With r2SCAN+rVV10, we obtain for LiBaBiTe (Imm2) a density of 6.28 g/cc, a cohesive energy E_c of 3.52 eV atom⁻¹ and a total DOS at the Fermi energy of 0.049 per eV per atom. With r²SCAN, we obtain for BiBr3 (P2_1/c) a clamped-ion dielectric permittivity ε(∞) of 4.97. Calculations on CaAlSn (P-6m2) with r²SCAN yield a magnetization M of 0.00 μ_B/atom. With r2SCAN+rVV10, we obtain for Tl3(HPO3)(OH) (R3) a density of 7.02 g/cc, an E_compound − E_competing phases of 98 meV/atom and a cohesive energy E_c of 3.93 eV atom⁻¹. With r²SCAN, we obtain for ZrCd (P4/mmm) a density of 7.68 g/cc, an E_compound − E_competing phases of 59 meV/atom, a cohesive energy E_c of 3.47 eV atom⁻¹ and a total DOS at the Fermi energy of 0.49 per eV per atom. Calculations on TlCuHfSe3 (Cmcm) with r²SCAN yield an ε(0) of 44.8. Calculations on LiTmCu2O4 (P-1) with r²SCAN yield a density of 6.98 g/cc and an E_compound − E_competing phases of 68 meV/atom. With r2SCAN+rVV10, we obtain for Pb5Sb2Te5 (P3m1) an E_f of -0.37 eV atom⁻¹. With HSE, we obtain for AgI (P-3m1) a computed VBM–CBM gap of 2.56 eV. Experimentally, AgI (phase not stated) has a band gap of 2.8 eV (298 K). With r²SCAN, we obtain for Cs2CdZrSe4 (Fddd) an E_f of -1.31 eV atom⁻¹. Calculations on MgIrZn2 (I4/mmm) with a learned potential, quasi-harmonic to first order, on a structure that the potential relaxed and DFT didn't yield a mean linear thermal expansivity at room temperature calculated with a machine-learned force field (MLFF) of 13.2 ×10⁻⁶ K⁻¹, a mean linear thermal expansion coefficient from 300 to 1000 K predicted by a machine-learning potential of 13.8 ×10⁻⁶ K⁻¹, a Grüneisen γ (300 K, ML potential) of 1.88, a constant-volume temperature derivative of pressure at room temperature from a machine-learned force field of 5.08 MPa/K, an α_a(300 K) from a machine-learned interatomic potential of 13.5 ×10⁻⁶ K⁻¹ and a linear thermal expansivity parallel to b at room temperature (machine-learned force field) of 13.5 ×10⁻⁶ K⁻¹. With r2SCAN, for the best-conducting or the mean polarisation, we obtain for LiMgCdIn (Pmn2_1) a ħω_p of the lowest plasmon (most conductive polarisation or polarisation average) of 10.33 eV. Calculations on SbF3 (R-3) with r2SCAN+D4 yield a density of 4.38 g/cc. Experiment gives SbF3 (Ama2) a density of 4.385 g/cm³ (single crystal, directly measured density). Calculations on Ti3Rh5 (Cmmm) with GGA-PBE yield a density of 9.32 g/cc, an E_compound − E_competing phases of 13 meV/atom, a cohesive energy E_c of 6.32 eV atom⁻¹ and a total DOS at the Fermi energy of 0.54 per eV per atom. With r²SCAN, we obtain for LiCoNiAl4 (P4/mmm) a magnetization M of 0.00 μ_B/atom. Calculations on BeHfF6 (C2/c) with HSE06, on the structure from r2SCAN yield an ion-clamped dielectric constant from the HSE06 hybrid functional of 2.02. With r2SCAN, averaged at 300 K, we obtain for Ga2PSe (P-3m1) an avg. m_h* of 0.30 m_0. With r2SCAN+rVV10, we obtain for Ta(TeO3)2Cl (P-1) a magnetization M of 0.00 μ_B/atom. Calculations on Na2CuAs (Cmcm) with r²SCAN yield a computed VBM–CBM gap of 0.86 eV. Calculations on cation-ordered wurtzite Zn3WN4 (temperature: 300) with Boltzmann equation in r2SCAN yield a mean phonon thermal conductivity at room temperature calculated with the r2SCAN functional of 37.1 W/m-K, a r2SCAN BTE phonon thermal conductivity κ_ph in the direction of poorest heat conduction at room temperature of 33.36 W/m-K, a max-to-min anisotropy ratio of the phonon thermal conductivity at room temperature from r²SCAN BTE calculations of 1.21, a r2SCAN BTE mode-averaged phonon linewidth normalized by frequency at room temperature of 0.6 % and a ratio of coherence conductivity κ_c to total lattice thermal conductivity κ_L at room temperature (BTE with the r2SCAN functional) of 0.0 %. Calculations on RbRhAs (P4/nmm) with r2SCAN+rVV10 yield a spin polarization of the current (negative for minority spin) of 0.0 %. Calculations on Cu2Ga2Se3S (C2) with the Wannier-Mott model (on r2SCAN's masses and permittivity) yield an exciton radius in the hydrogenic Wannier-Mott model of 61.1 Å and a Wannier-Mott exciton binding energy of 0.013 eV. With r2SCAN+rVV10, we obtain for BaTl4As2 (Cmmm) a density of 8.88 g/cc, an E_compound − E_competing phases of 2 meV/atom, a cohesive energy E_c of 2.96 eV atom⁻¹ and a total DOS at the Fermi energy of 0.33 per eV per atom. With HSE, we obtain for Sr(HF)2(HF2)F (Cmce) a computed VBM–CBM gap of 9.60 eV.